Calculated properties

Q: What does HSE06 give for trigonal TlCrSnCl6 (thallium chromium tin chloride) (P312)?
A: The highest Cr on-site moment magnitude within atom-centered spheres is 2.76 μ_B.

Task: estimate the r2SCAN result for Ca2Ni4SnSi (P-3m1).
Answer: electric field gradient V_zz at Ca -3.66 ×10²¹ V/m², asymmetry parameter of the electric field gradient at Ca 0.00, Ca quadrupolar coupling constant C_Q (absolute value) 3.61 MHz, highest-frequency Ca NQR line 0.773 MHz, electric field gradient V_zz at Sn 24.3 ×10²¹ V/m² and asymmetry parameter of the electric field gradient at Sn 0.00

Task: estimate the r²SCAN+rVV10 result for tetragonal Ga2BiSb (gallium bismuth antimonide) (P-4m2).
Answer: bulk modulus B_0 50 GPa

Q: What does r²SCAN+U give for rhombohedral SrCo(SeO4)2 (R-3)?
A: The Bader partial charge averaged over Sr sites is 1.72 e, the Bader partial charge averaged over Co sites is 1.51 e, the Bader partial charge averaged over Se sites is 2.93 e and the Bader partial charge averaged over O sites is -1.14 e.